Q: What does r²SCAN+rVV10 give for Ta3RuS8 (Imm2)?
A: The Bader partial charge averaged over Ru sites is 0.63 e, the Bader partial charge averaged over Ta sites is 1.88 e and the Bader partial charge averaged over S sites is -0.78 e.